First-principles data

We ran G0W0 from r²SCAN, before the exciton on rhombohedral CsMg(BF₄)₃ (R-3, no. 148) and found that its calculated G0W0 band gap without excitonic effects is 13.17 eV.
We ran G0W0 from r²SCAN, before the exciton on orthorhombic rubidium beryllium niobium oxide (RbBeNbO₄) (Pna2₁, no. 33) and found that its calculated G0W0 band gap without excitonic effects is 7.06 eV.
We ran G0W0 from r²SCAN, before the exciton on orthorhombic SnNbO₃F (Pna2₁, no. 33) and found that its calculated G0W0 band gap without excitonic effects is 4.99 eV.
When triclinic C₁₄H₆N₆Se (P-1, no. 2) is calculated with G0W0 from r²SCAN, before the exciton, the calculated G0W0 band gap without excitonic effects is 1.41 eV.
When orthorhombic CaBe(CO₃)₂ (C222₁, no. 20) is calculated with G0W0 from r²SCAN, before the exciton, the calculated G0W0 band gap without excitonic effects is 8.95 eV.
We ran G0W0 from r²SCAN, before the exciton on orthorhombic MgSO₄ (Cmcm, no. 63) and found that its calculated G0W0 band gap without excitonic effects is 9.80 eV.
When orthorhombic BeB₂O₄ (Pna2₁, no. 33) is calculated with G0W0 from r²SCAN, before the exciton, the calculated G0W0 band gap without excitonic effects is 11.90 eV.
We ran G0W0 from r²SCAN, before the exciton on tetragonal ordered Ge₀.₅Si₀.₅S₂ (I-4, no. 82) and found that its calculated G0W0 band gap without excitonic effects is 4.18 eV.
We ran G0W0 from r²SCAN, before the exciton on rhombohedral LiMgHfNbO₆ (R3, no. 146) and found that its calculated G0W0 band gap without excitonic effects is 6.45 eV.
We ran G0W0 from r²SCAN, before the exciton on monoclinic C₂₀H₁₈O₂N₄ (C2/m, no. 12) and found that its calculated G0W0 band gap without excitonic effects is 2.40 eV.
We ran G0W0 from r²SCAN, before the exciton on orthorhombic magnesium zirconium oxide (MgZr₂O₅) (Cmcm, no. 63) and found that its calculated G0W0 band gap without excitonic effects is 6.88 eV.
We ran G0W0 from r²SCAN, before the exciton on tetragonal ordered Ga₀.₇₅Al₀.₂₅N (I-42m, no. 121) and found that its calculated G0W0 band gap without excitonic effects is 4.02 eV.